We ran r²SCAN on Zr-site Y (Y_Zr) in baddeleyite (zirconium oxide) (defect charge of -1) and found that its Bader charge of Zr (mean over 5 atoms 3.5 Å from the defect's centre) is 2.65 e, its Bader charge of Zr (one atom 3.6 Å from the defect's centre) is 2.65 e, its Bader charge of O (one atom 3.6 Å from the defect's centre) is -1.30 e, its Bader charge of Zr (one atom 3.9 Å from the defect's centre) is 2.65 e and its Bader charge of Zr (one atom 4.0 Å from the defect's centre) is 2.65 e.

We ran ωB97X-D3(BJ) on the pre-reaction complex for the gas-phase reaction MoOF4 + Si(NH2)4 → MoO(NHSi(NH2)3)F3 + HF (singlet; second reactant: a molecular model of an amino group; surface modeled: silicon nitride) and found that its entropy at 298 K and 1 bar relative to the separated reactants is -156.6 J/(mol K) and its total Hirshfeld charge on the first reactant's atoms is -0.15 e.

When an H2O impurity (one molecule, intact or as two OH) in underdense amorphous InGaZnO4 (5.24 g/cm³) (at a site beside a void where it rests at charge 0 as two hydroxyls, with O bonded to Zn at 2.10 Å, Zn at 2.25 Å, In at 2.26 Å, and O bonded to Ga at 1.93 Å, Zn at 1.95 Å) is calculated with HISS (remark: a learned potential made the glass; not checked against measurements, and a related check on crystals missed; one site in one model), the energy as two hydroxyls less that as the whole molecule is -0.12 eV.

When HfO2 (polar orthorhombic Pca2₁) doped with Ca on 3.12% of the cation sublattice and charge-balanced by vacancies on 1.56% of O sites ((001) film, -1% biaxial strain, one Hf31CaO63 SQS, lowest-barrier unconstrained switching path found, 32 f.u.) is calculated with HSE06 on r²SCAN+rVV10 geometries (remark: not checked against measurements; the path passes a structure below both polar states), the switching barrier is 34.0 meV per formula unit.

We ran HSE06+rVV10 on r²SCAN+rVV10 geometries on Na (single atom) / free-standing pristine 1L GaSe (adsorbed state, 64-atom supercell of the sheet) (remark: the spin state depends on the k-mesh) and found that its highest filled level relative to the vacuum (on the atom's side) is -3.03 eV and its lowest empty level relative to the vacuum (on the atom's side) is -2.75 eV.

When a native Li interstitial (Li_i) in Al3Li [Pm-3m] is calculated with RPBE (remark: the same calculation in r2SCAN missed its lab check on diffusion in compounds), the migration barrier is 0.22 eV and the activation energy of diffusion, formation plus migration (stoichiometric crystal at 300 °C) is 2.19 eV.

When the gas-phase reaction TaF5 + H2 → TaHF4 + HF is calculated with transition-state theory on r²SCAN-D4//PBE0-D3(BJ) (remark: not checked against measurements; the saddle lies below the separated products), the log10 of the rate per molecule in s⁻¹ under 100 Pa of the co-reactant (200 °C) is -11.5, the log10 of the rate per molecule in s⁻¹ under 100 Pa of the co-reactant (300 °C) is -8.8 and the log10 of the rate per molecule in s⁻¹ under 100 Pa of the co-reactant (400 °C) is -6.8.

When gaseous TiCpBr3 (name: tribromo(cyclopentadienyl)titanium) is calculated with binary-encounter-Bethe (BEB) theory on Hartree-Fock orbitals with an ωB97M-V threshold (remark: not checked against measurements; Hartree-Fock's electronic state may differ from DFT's), the total electron-impact ionization cross section at 10 eV is 0.193 Å², the total electron-impact ionization cross section at 12 eV is 1.19 Å², the total electron-impact ionization cross section at 15 eV is 4.72 Å², the total electron-impact ionization cross section at 20 eV is 10.4 Å², the total electron-impact ionization cross section at 30 eV is 17.9 Å² and the total electron-impact ionization cross section at 50 eV is 23.7 Å².

We ran scalar-relativistic r²SCAN on an isolated H⁰–Mo⁰ atom pair (lowest electronic state identified) and found that its highest occupied orbital energy (0.25 Å apart) is -4.00 eV, its highest occupied orbital energy (0.3 Å apart) is -4.27 eV, its highest occupied orbital energy (0.35 Å apart) is -4.70 eV, its highest occupied orbital energy (0.4 Å apart) is -4.69 eV, its highest occupied orbital energy (0.45 Å apart) is -4.55 eV and its highest occupied orbital energy (0.5 Å apart) is -4.42 eV.

We ran r²SCAN+rVV10 on the initially bare bixbyite In2O3(111) surface after replacement of 1.7 O/nm² with Br (2 Br per O replaced) (1.78 nm² slab cell) (remark: from a provisional projection) and found that its mean Br-In ICOHP (added Br bonded to 2 In) is -2.91 eV and its mean Br-In bond order ICOBI (added Br bonded to 2 In) is 0.43.

When η-Mo4O11 is calculated with RPBE//rev-vdW-DF2 (remark: not checked against measurements; has imaginary modes), the formation energy is -1.86 eV per atom. As measured, it has a formation enthalpy of -2834 kJ/mol (mP60, single crystal, 298.15 K, derived from peritectic phase equilibrium).

We ran rev-vdW-DF2//r²SCAN+rVV10 on the etch step (*O)3SiCl + HF(g) + H2O(g) → (*O)3SiF + HCl(g) + H2O(g) (HF replacing Cl, with H2O as the proton's relay) on SiO2(101) (α-cristobalite, 4.9 Cl/nm²) (A_cell = 1.63 nm²) (remark: r2SCAN+rVV10 missed its lab check on barriers; a higher saddle may lie on the way) and found that its activation barrier (from the adsorbed state) is 0.78 eV, its transition-state energy (relative to the separated reactants) is 0.04 eV and its reverse barrier (from the adsorbed products) is 1.09 eV.

We ran PBEsol ΔSCF on r²SCAN+rVV10 geometries on a surface Si atom (bonded to 2 Si and 3 Ti, and to O of the adsorbate; 0.1 Å below the adsorbate-free surface's top heavy atom) beside reacted H2O2 (split into OH (on Ti) and OH (on Si and Ti)) on pristine (001) facet of C54-type TiSi2 (adsorbed at a surface density of 0.64 × 10¹⁴ per cm²) (remark: its lab check passed, but had no case like this; the thin slab distorts; the surface is metastable, as it has a lower form; other products may be lower) and found that its core-level Si 2p3/2 binding energy (from the Fermi level, calibrated to one measured line) is 100.09 eV and its core-level Si 2p3/2 binding-energy shift (relative to the substrate's own line) is 0.93 eV.

When the gas-phase ion-pair formation e⁻ + Ru(C6H6) → Ru⁻ + C6H6⁺ + e⁻ is calculated with CCSD(T)//ωB97X-D3(BJ) (remark: not checked against measurements; some of this molecule's thresholds have a large triples correction; an atom's spin-orbit lowering may be too small), the thermochemical threshold energy at 0 K is 10.25 eV.

We ran r²SCAN+rVV10 on isobutene adsorbed on hydroxylated α-Al2O3(0001), with 15.3 bridging OH per nm² (0.73 intact molecules per nm²) and found that its deformation energy of the surface is 0.01 eV, its deformation energy of the adsorbate is 0.00 eV, its interaction energy of the deformed adsorbate and surface is -0.52 eV and its nonlocal dispersion term of the adsorption energy is -0.27 eV.

When Ruddlesden-Popper-type Sr3Ti2O7 ((001) film at -3% biaxial strain, space group Ccce, the ideal Ruddlesden-Popper cell's axes a ≤ b) is calculated with r²SCAN+rVV10 (remark: not checked against measurements), the lattice constant a is 3.774 Å, the lattice constant b is 3.774 Å, the lattice constant c is 20.846 Å, the volume per formula unit is 148.44 Å³ and the mean bond angle at the anions that join octahedra is 168.9 degrees.

When CH2 on the (111) surface of copper is calculated with rev-vdW-DF2, the net Bader charge on the adsorbate is -0.47 e, the work function change on adsorption (one adsorbate per 0.9 nm²) is -0.19 eV and the highest harmonic wavenumber of the adsorbate is 2954 cm-1.

We ran HSE06 on r²SCAN geometries on an O atom (bonded to 3 Ga; 3.14 Å from the defect) at an O vacancy (charge +2; the missing O was bonded to 4 Ga; nearest metals Ga at 1.9 Å, Ga at 2.1 Å, Ga at 2.4 Å, Ga at 2.6 Å and Ga at 3.1 Å) in amorphous Ga2O3 (remark: such values missed their lab check; a learned potential made the glass) and found that its quadrupole coupling C_Q of ¹⁷O is 5.54 MHz.

We ran ωB97M(2) with measured sublimation enthalpies and rev-vdW-DF2's formation energy of the solid on the reaction 3 Rh(acac)(CO)2(g) + 8 SiH2I2(g) → Rh3Si4(s) + 4 SiI4(g) + 3 CH3CCH(g) + 3 CH2CO(g) + 6 CO(g) + 13/2 H2(g) + 3 H2O(g) (acac: acetylacetonate) (remark: the same calculation in ωB97M-V missed its lab check) and found that its reaction enthalpy at 298 K is 5.13 eV.

We ran ωB97M-V/SMD//B3LYP-D4 on the fourth transition state in the aqueous cleavage of the Ta-O bond of TaO(OH)2-OTaO(OH)2 (a cluster model of Ta2O5) by two HF (3 further explicit waters, etchant at 1 mol/L, its parts already together, a path on which the metal first binds the new group; at this point: 2 H transfers) and found that its Ta-O Wiberg bond order (bond to the leaving group) is 0.67, its intrinsic atomic orbital charge on the central Ta is 2.00 e and its intrinsic atomic orbital charge on the leaving O is -0.86 e.

When gaseous W(CO)4(SMe2)⁺ (doublet, cation of: tetracarbonyl(dimethyl sulfide)tungsten) is calculated with ωB97X-D3(BJ), the Hirshfeld charge on the W atom is 0.20 e, the least positive Hirshfeld charge on one carbonyl ligand is 0.06 e, the most positive Hirshfeld charge on one carbonyl ligand is 0.10 e, the Hirshfeld charge on the dimethyl sulfide ligand is 0.49 e, the Hirshfeld spin population on the W atom is 0.62 and the lowest Hirshfeld spin population on one carbonyl ligand is 0.01.

We ran r²SCAN+rVV10 with PBEsol's Born charges and ε∞ on rutile TiO2 with 1 Mg for Ti and 2 Ta for Ti in 16 formula units (lowest arrangement found, stress-free, space group Cm, the ideal rutile cell's axes a ≤ b, single domain at 0 K and fixed strain) (remark: this method missed its lab check; the rutile cell can't hold a distortion that may lower it; functionals disagree on how polar it is; the cell is polar, so this may be a frozen ferroelectric's response; undoped rutile TiO2 comes out much too soft) and found that its permittivity between fields of ±1 MV/cm (along c) is 247, its polarization induced by 1 MV/cm (along c, in the stiffer sense) is 16.90 μC/cm², its energy density stored at 1 MV/cm (along c, in the stiffer sense) is 6.99 J/cm³, its polarization induced by 1 MV/cm (along c, in the softer sense) is 26.58 μC/cm² and its energy density stored at 1 MV/cm (along c, in the softer sense) is 9.46 J/cm³.

When the reaction N-H* + Ru(tmm)(CO)3 → N-Ru(CO)3(tmm·H)* (Ru(tmm)(CO)3 = tricarbonyl(trimethylenemethane)ruthenium) at a full inhibitor layer of acetic acid (bound by AcOH + NH2* → C2H3O2* + NH3; 4.3 per nm²), less one molecule per cell, on a-Si3N4 with an areal density of 4.3 per nm² for NH2 and 4.3 per nm² for NH (in-plane cell area 1.16 nm²) is calculated with r²SCAN+rVV10 (remark: not checked against measurements; from a constrained structure, not a true saddle; its edge-sharing tetrahedra may be unusually reactive; one patch of a glass that a learned potential made; the slab has a lower form; the true top may be higher), the transition-state energy (relative to the separated reactants) is 0.77 eV, the activation barrier (from the adsorbed state) is 1.47 eV and the shift of the transition-state energy by the inhibitor (inhibited less uninhibited surface, each at its best site) is 0.40 eV.

When a t-HfO2 (100) slab in vacuum (P42/nmc, 8 cation layers) (reference cell for hkl: 3.6 × 3.6 × 5.2 Å, O → NH substitutions per face: 3 per 37 Å²) is calculated with r²SCAN on r²SCAN+rVV10 geometries (remark: not checked against measurements), the energy of the crystal that it was cut from relative to the bulk monoclinic (P21/c) phase is 147.5 meV per cation.